Simulation summary

We ran DFT-r2SCAN on LuPtF7 in P2_1/c, No. 14 and found that its net moment is 0.00 μB/atom. We ran DFT-HSE06 on CeHf3O8 in P-1, No. 2 and found that its net moment is 0.00 μB/atom.